First-principles data

Crystal, Space group, Functional, Volume [Å³/atom]
Al4Ir2NiPt, P4mm, DFT (r2SCAN), 13.3
Ag3Au3GaIn2Y3, Imm2, hybrid DFT (HSE06), 20.6